Simulation summary

With GGA-PBEsol, we obtain for Cd3PbTe4 (space group P-43m) a Poisson's ratio (Hill average) of 0.440, a longitudinal speed of sound in a polycrystal of 2.705 km/s, a transverse speed of sound in a polycrystal of 0.886 km/s and an elastic Debye temperature of 89.85 K. Calculations on CoHf3Sb2Zr3 (space group P-62m) with sX-LDA yield a density of states within about 0.2 eV of the Fermi level of 0.467 states/eV per atom. Calculations on GaIn3SSe2Te (space group Cm) (Cm ordering, 50% unlike pairs) with SOGGA11 (remark: doubtful: it includes the strain energy of another functional's geometry) yield a formation energy of -0.40 eV per atom. Calculations on Ru3Co2 (space group I4/mmm) (+1.2% uniaxial strain along [001]) with DFT-LDA yield a volume of 11.9 Å³ per atom. With GGA-PBEsol, we obtain for AgCr4MnSe8 (space group F-43m) (-2.4% biaxial strain in the (001) plane) a volume of 20.3 Å³ per atom. With PET-OMat-S (machine-learned potential), we obtain for MgPb2SSe2 (space group Cmc21) a volume of 28.3 Å³ per atom. With r2SCAN meta-GGA, we obtain for AlCu2Fe4Hf4In3Rh2 (space group Fmm2) a magnetic moment of 0.19 μB per atom. Calculations on Mg2PbS4Zn (space group P3m1) with DFT-LDA yield an electron effective mass of 0.69 electron masses. Calculations on Hg2Sn2SeTe3 (space group C2/m) with MACE-MPA-0 (machine-learned potential) yield a volume of 29.7 Å³ per atom. With TASK, we obtain for Cd4Mg4S7Se (space group P3m1) (lattice fixed to that of Mg4Zn4S7Se) an electron effective mass of 0.29 electron masses. Calculations on Fe2Pd2Pt3 (space group C2/m) (parallel spins) with AM05 yield a calculated band gap of 0.00 eV. With GGA-PBEsol, we obtain for N3NbTa2 (space group P-6) ((0001) plane strained biaxially by +0.75%) a volume of 11.4 Å³ per atom.